Compound & Symmetry & Case & Functional & Remark & Surface energy per unit area [J/m^2] & experiment \\
\hline
θ-Al2O3 & C2/m & (100) surface, 17.4 Å film & revPBE & doubtful: it includes the strain energy of another functional's geometry & 0.46 & Al2O3 (phase not stated): mean surface energy 0.905 J/m² (polycrystal) \\
(100) B19 MoIr surface & - & 13.4 Å thick layer & r2SCAN+rVV10 & doubtful: it includes the strain energy of another functional's geometry & 3.00 & - \\